Calculated properties

crystal; symmetry; theory; remark; alloy formation enthalpy from the R3m parent compounds BiSb and BiAs [meV atom⁻¹]
ordered BiSb0.75As0.25; R3m; r2SCAN+rVV10; doubtful: it includes the strain energy of another functional's geometry; 16.00